Computed values

Au₈Ag₂Rh (space group C2/m, No. 12)
functional: r2SCAN
N(EF) with SOC: 0.36 per eV per atom

Al₄IrCoY₂ (space group Amm2, No. 38)
functional: r2SCAN
N(EF) with SOC: 0.63 per eV per atom
spin-orbit-corrected cohesive energy E_coh: 4.90 eV/atom

In₂AgPo₃I (space group Cm, No. 8)
functional: r2SCAN+rVV10
N(EF) with SOC: 0.004 per eV per atom

Os₂FrO₆ (space group Fd3̄m, No. 227)
functional: r2SCAN
N(EF) with SOC: 0.34 per eV per atom

InAg₃Ba₂Sb₄ (space group P4̄m2, No. 115)
functional: r2SCAN+rVV10
N(EF) with SOC: 0.22 per eV per atom

Nb5RhIr4 (space group P4/mmm)
functional: r2SCAN
N(EF) with SOC: 0.79 per eV per atom
spin-orbit-corrected cohesive energy E_coh: 6.82 eV/atom

Sn₂Ni₂Ca (space group P4/nmm, No. 129)
functional: r2SCAN
N(EF) with SOC: 0.53 per eV per atom

SrMgPt2Al (space group I-4m2)
functional: r2SCAN
N(EF) with SOC: 0.40 per eV per atom

Rh₂MnW (space group I4/mmm, No. 139)
functional: r2SCAN
N(EF) with SOC: 0.49 per eV per atom
spin-orbit-corrected cohesive energy E_coh: 5.57 eV/atom

AuRh₅Ti₂ (space group Pbam, No. 55)
functional: r2SCAN
N(EF) with SOC: 0.65 per eV per atom

IrGdK₂O₆ (space group Fm3̄m, No. 225)
functional: r2SCAN
N(EF) with SOC: 0.44 per eV per atom

Ta₂Hf₂C₃ (space group C2/m, No. 12)
functional: r2SCAN
N(EF) with SOC: 0.24 per eV per atom
spin-orbit-corrected cohesive energy E_coh: 7.99 eV/atom

YLaTe₂ (space group R3m, No. 160)
functional: r2SCAN+rVV10
N(EF) with SOC: 0.36 per eV per atom

Tl₂F₅ (space group C2/c, No. 15)
functional: r2SCAN
N(EF) with SOC: 0.17 per eV per atom

SnGa₃Ag₄Ca₂ (space group P4̄m2, No. 115)
functional: r2SCAN
N(EF) with SOC: 0.43 per eV per atom

Ga₂IrRhLi₄ (space group P4̄m2, No. 115)
functional: r2SCAN
N(EF) with SOC: 0.30 per eV per atom